First-principles data

one Co atom on a free-standing pristine PtSe$_{2}$ monolayer with the octahedral 1T structure; r²SCAN+rVV10 (remark: not checked against measurements); through-sheet diffusion barrier from where the atom lands 0.80 eV; through-sheet diffusion barrier from the deepest site 1.02 eV
one Rh atom on free-standing monolayer 1T-HfS2 with two S vacancies, one in each face and as close as they can be; rev-vdW-DF2 on r²SCAN+rVV10 geometries (remark: not checked against measurements; leaving the opening costs more); through-sheet diffusion barrier from where the atom lands 1.49 eV
one Y atom on free-standing pristine monolayer 1T-SnS2; HSE06+rVV10 on r²SCAN+rVV10 geometries (remark: not checked against measurements; a lower path may be missing; a trap on the path costs more to leave); through-sheet diffusion barrier from where the atom lands 2.05 eV
Cu adatom on free-standing 1L 1H-WSe$_{2}$ with one top-face Se atom exchanged for O; rev-vdW-DF2 on r²SCAN+rVV10 geometries (remark: not checked against measurements); penetration barrier from above, relative to the landing site 2.63 eV; through-sheet diffusion barrier from below, starting at the landing site 2.60 eV
Pd/1H-MoSe$_{2}$ free-standing monolayer with a four-Se vacancy cluster made of two adjacent empty columns (one Pd atom); rev-vdW-DF2 on r²SCAN+rVV10 geometries (remark: not checked against measurements; leaving the opening costs more); through-sheet diffusion barrier from where the atom lands 0.21 eV
single Li adatom on a free-standing h-BN monolayer containing a single N vacancy; rev-vdW-DF2 on r²SCAN+rVV10 geometries (remark: not checked against measurements); penetration barrier from above, relative to the landing site 3.02 eV; through-sheet diffusion barrier from below, starting at the landing site 3.01 eV
one Mg atom on free-standing monolayer 1H-NbS2 with one S vacancy in the upper face; RPBE on rev-vdW-DF2 geometries (remark: not checked against measurements); penetration barrier from above, relative to the landing site 2.09 eV; through-sheet diffusion barrier from below, starting at the landing site 2.07 eV
one Ru atom on free-standing pristine hexagonal bilayer SiO2; r²SCAN+rVV10 (remark: not checked against measurements); through-sheet diffusion barrier from where the atom lands 0.30 eV